SnSr$_4$P in P4/mmm by r2SCAN meta-GGA → nearest-neighbour Sr–P distance 3.24 Å, nearest-neighbour Sr–Sn distance 3.38 Å